Calculated properties

DFT-PBEsol run on Mn2Co3Tl (space group Cmmm, #65) (remark: without LO-TO splitting) finished: highest-frequency Γ mode without LO–TO splitting = 299 cm⁻¹